HSE06 hybrid DFT predicts that an iron atom occupying a silicon lattice site in zinc blende SiGe (an ordered alloy, charge -2, spin 2, about Td symmetry, nucleus: Ge with 4 Si at 2.40 Å, 9.09 Å from the atom with the most spin, mean of 12 alike) (remark: the isotropic part lacks core polarization) has a principal HFCC A(⁷³Ge), smallest in magnitude of 1.18 MHz, an intermediate-magnitude principal value of the ⁷³Ge hyperfine tensor of 1.23 MHz and a ⁷³Ge principal hyperfine coupling constant (largest in magnitude) of 1.23 MHz.
HSE06 hybrid DFT gives a substitutional cadmium impurity in diamond-cubic germanium (Fd-3m, No. 227) (at the measured lattice, charge 0, spin 1, about C3v symmetry, nucleus: Ge with 4 Ge at 2.45 Å, 6.12 Å from the atom with the most spin, mean of 6 alike) (remark: probably depends on the cell's size; sensitive to the k-mesh; the isotropic part lacks core polarization) a principal HFCC A(⁷³Ge), smallest in magnitude of 0.43 MHz, an intermediate-magnitude principal value of the ⁷³Ge hyperfine tensor of 0.51 MHz and a ⁷³Ge principal hyperfine coupling constant (largest in magnitude) of -1.36 MHz.
HSE06 hybrid DFT gives an arsenic atom occupying a germanium lattice site in tetragonal germanium dioxide (charge 0, spin 1/2, about D2h symmetry, nucleus: Ge with 6 O at 1.87 to 1.92 Å, 2.9 Å from the atom with the most spin, mean of 2 alike) (remark: this charge is never the stable one; the isotropic part lacks core polarization) a principal HFCC A(⁷³Ge), smallest in magnitude of -18.7 MHz, an intermediate-magnitude principal value of the ⁷³Ge hyperfine tensor of -18.8 MHz and a ⁷³Ge principal hyperfine coupling constant (largest in magnitude) of -18.8 MHz.